Calculated properties

When the reaction SiH2Cl2(g) → SiH2Cl* + Cl* (dissociative adsorption) at the two atoms of one dimer (bare Ge and bare Ge) on otherwise H-covered Ge0.875Sn0.125(001)-2×1, strained to the lattice of Ge (−1.9%) (2.56 nm² cell) is calculated with r2SCAN+rVV10 (remark: one random arrangement of the alloy), the length of the newly formed Si-Ge bond in the product is 2.37 Å and the length of the newly formed Cl-Ge bond in the product is 2.20 Å.